Computed values

La6In2CO (space group Fm-3m); OFR2; density of electronic states g(E) within roughly 0.4 eV on either side of the Fermi level 0.555 states/eV per atom
MgHf4S8 (space group C2/m), neutral Hf vacancy (site 1 of 2), 26-atom simulation cell; LDA; density of electronic states g(E) within roughly 0.4 eV on either side of the Fermi level 0.036 states/eV per atom
ordered W0.2Mo0.8N (space group P-6m2), P-on-N substitution (site 3 of 3), 1 out of 20; PBEsol; density of electronic states g(E) within roughly 0.4 eV on either side of the Fermi level 0.533 states/eV per atom
CdPd3O4 (space group Pm-3n), neutral Cd interstitial, 32-atom cell; rev-vdW-DF2; density of electronic states g(E) within roughly 0.4 eV on either side of the Fermi level 0.263 states/eV per atom
Sn2AsTe (space group P-3m1); N12; density of electronic states g(E) within roughly 0.4 eV on either side of the Fermi level 0.476 states/eV per atom
ordered SrAg2Sb0.5As1.5 (space group P-4m2), neutral interstitial Sb, 30-atom simulation cell; OFR2; density of electronic states g(E) within roughly 0.4 eV on either side of the Fermi level 0.239 states/eV per atom
Sc3CoAg2 (space group Cmmm), neutral Ag vacancy (next to 6 Ag and 8 Sc), 36-atom simulation cell; r²SCAN; density of electronic states g(E) within roughly 0.4 eV on either side of the Fermi level 0.747 states/eV per atom
Nb8CuRh7 (space group C2/m), far pair; PBEsol; density of electronic states g(E) within roughly 0.4 eV on either side of the Fermi level 0.843 states/eV per atom; pair association energy (negative favors association) 0.023 eV
Ag9In5 (space group P3m1); HSE06 (remark: doubtful); density of electronic states g(E) within roughly 0.4 eV on either side of the Fermi level 0.313 states/eV per atom
Pd7Ag5 (space group Pmm2), Li-on-Pd substitution (site 1 of 5), 1 out of 21; HISS; density of electronic states g(E) within roughly 0.4 eV on either side of the Fermi level 0.350 states/eV per atom
Zr2Ge (space group I4/mcm); LDA; density of electronic states g(E) within roughly 0.4 eV on either side of the Fermi level 0.607 states/eV per atom
Hf6ZrCN6 (space group R3m), neutral N vacancy (site 3 of 6), 56-atom simulation cell; AM05; density of electronic states g(E) within roughly 0.4 eV on either side of the Fermi level 0.295 states/eV per atom
ordered La3AsSe0.5S1.5 (space group C2/m), neutral S antisite on the As site, 36-atom simulation cell; MS-PBEl; density of electronic states g(E) within roughly 0.4 eV on either side of the Fermi level 0.474 states/eV per atom
AgRh5Se8 (space group F-43m), Te-on-Se substitution (next to 4 Rh), doped with 3.12% tellurium; vdW-DF3-opt2; density of electronic states g(E) within roughly 0.4 eV on either side of the Fermi level 0.544 states/eV per atom
RuI3 (space group P6_3/mcm), neutral I antisite on the Ru site, 24-atom simulation cell; vdW-DF-cx; density of electronic states g(E) within roughly 0.4 eV on either side of the Fermi level 0.763 states/eV per atom
Nb3WCr8 (space group P3m1), Zr-on-Nb substitution (next to 12 Cr, 3 Nb and 1 W), 1 out of 9; HSE06; density of electronic states g(E) within roughly 0.4 eV on either side of the Fermi level 0.674 states/eV per atom
MnAl (space group Pm-3m), Zn-on-Mn substitution, 1 out of 16; r²SCAN; density of electronic states g(E) within roughly 0.4 eV on either side of the Fermi level 0.491 states/eV per atom; spin polarization around the Fermi energy -40.21 %; total spin moment ms of the cell 47.86 μ_B; maximum local spin moment 3.411 μ_B
Ti5Sn3 (space group P6_3/mcm), Si-on-Ti substitution (8-fold site), 1 out of 20; PBEsol; density of electronic states g(E) within roughly 0.4 eV on either side of the Fermi level 0.917 states/eV per atom
Zr2TaWC4 (space group P2/m), neutral Zr vacancy (site 1 of 2), 32-atom simulation cell; HISS; density of electronic states g(E) within roughly 0.4 eV on either side of the Fermi level 0.196 states/eV per atom
Zr3Zn3N (space group Fd-3m), Sn substituting for Zn (6-fold site), 1 in 12; optB88-vdW; density of electronic states g(E) within roughly 0.4 eV on either side of the Fermi level 0.641 states/eV per atom
Rh3CoAl4 (space group P4/mmm), neutral O interstitial defect, 32-atom simulation cell; HSEsol; density of electronic states g(E) within roughly 0.4 eV on either side of the Fermi level 0.161 states/eV per atom; spin polarization around the Fermi energy 23.64 %; total spin moment ms of the cell 2.244 μ_B; maximum local spin moment 1.146 μ_B
La3In4Ge (space group I4/mcm); r²SCAN; density of electronic states g(E) within roughly 0.4 eV on either side of the Fermi level 0.614 states/eV per atom
IrIn3 (space group P4_2/mnm), Al-on-In substitution (8-fold site), 1 out of 24; PBEsol; density of electronic states g(E) within roughly 0.4 eV on either side of the Fermi level 0.294 states/eV per atom
Ba2P (space group Cmce), Sr-on-Ba substitution, 1 out of 16; HSE12 (remark: doubtful: the cells may differ in a second way, such as a distortion that only some of them made, so their differences needn't come from the stated change); density of electronic states g(E) within roughly 0.4 eV on either side of the Fermi level 0.377 states/eV per atom
Hf2Ir (space group Fd-3m); HSE06; density of electronic states g(E) within roughly 0.4 eV on either side of the Fermi level 0.658 states/eV per atom
Pt4Cu3 (space group R3), neutral Pt vacancy (site 2 of 2), 28-atom simulation cell; BEEF-vdW; density of electronic states g(E) within roughly 0.4 eV on either side of the Fermi level 0.792 states/eV per atom
IrO2 (space group P4_2/mnm), C-on-O substitution, doped with 6.25% carbon; rMS-RPBEl; density of electronic states g(E) within roughly 0.4 eV on either side of the Fermi level 0.449 states/eV per atom
Mg3Pd4In2 (space group P-3m1), neutral Mg-on-In antisite, 36-atom cell; r2SCAN+rVV10; density of electronic states g(E) within roughly 0.4 eV on either side of the Fermi level 0.352 states/eV per atom
Cu14ZnSn (space group Amm2); r²SCAN; density of electronic states g(E) within roughly 0.4 eV on either side of the Fermi level 0.293 states/eV per atom
Sc6GeTe2S3 (space group C2); r²SCAN; density of electronic states g(E) within roughly 0.4 eV on either side of the Fermi level 0.473 states/eV per atom; Hill shear modulus 48.77 GPa; Young's modulus (Voigt–Reuss–Hill average) 121.7 GPa; energy of mixing ΔE_mix (reference states: Sc6GeS5 and Sc6GeTe5, both in space group C2/m) 71.67 meV atom⁻¹; Poisson's ratio (Hill) 0.248; longitudinal acoustic velocity (polycrystalline average) 5.632 km s⁻¹
Zr2Si (space group I4/mcm); r2SCAN+SOC; density of electronic states g(E) within roughly 0.4 eV on either side of the Fermi level 0.528 states/eV per atom
Ta3Sn (space group P4/mmm); HISS; density of electronic states g(E) within roughly 0.4 eV on either side of the Fermi level 0.533 states/eV per atom